Simulation summary

Calculations on Li6CaTe4 (P4_2/nmc) with DFT (r2SCAN) yield an energy separation between the highest and second-highest valence bands at the VBM k-point of 0.04 eV.

Calculations on Ba2Sc8Mg6Zr8PdC11 (R-3m) with DFT (r2SCAN) (remark: the magnetic order is undecided) yield a net magnetization of 0.03 μB/atom.

With DFT (r2SCAN), we obtain for A15 Mo3Ir(310) a surface energy per unit area of 3.03 J m-2.

Calculations on SnGe2O4 (Pbam) with DFT (r2SCAN) yield a calculated direct band gap of 2.03 eV.

Calculations on Pd3As2Se4 (Pbca) with DFT (PBEsol) yield a formation energy from the elements of -0.31 eV/atom.

With hybrid DFT (HSE06), we obtain for Ag3Be6O6(BO3) (P-62m) a calculated Eg^SOC of 3.17 eV, a crystal density of 5.17 g/cc and a formation energy with respect to competing phases of 155 meV per atom.

With r2SCAN+rVV10, we obtain for BiSnNb2S4 (P3m1) a net magnetization of 0.00 μB/atom.

Calculations on LiInSi2N4 (Pc) with DFT (r2SCAN) yield a formation energy from the elements of -1.02 eV/atom.